{"compound": "amorphous HfO2 with 6.7 OH per nm²", "system": "reaction FC6H4NH2* → FC6H4NH2 at a full inhibitor layer of FC6H4NH2 (bound by FC6H4NH2 + OH* → C6H5NF* + H2O; 3.3 per nm²), 1.19 nm² cell", "method": "transition-state theory on ωB97M-V//r²SCAN+rVV10", "remark": "r2SCAN+rVV10 missed its lab check on layers' densities and losses; one patch of a glass that a learned potential made", "Arrhenius activation energy of desorption of the gaseous product (250 °C) [eV]": 1.28, "log10 of the rate constant of desorption of the gaseous product in s⁻¹ (250 °C)": 5.7}